## Na2BiSbO6 (R3), Cd-for-Na substitution (CdNa) (site 2 of 2), site fraction 1/8
PBE results
computed widest gap near the Fermi level: 1.594 eV
computed gap between filled and empty levels: 0.000 eV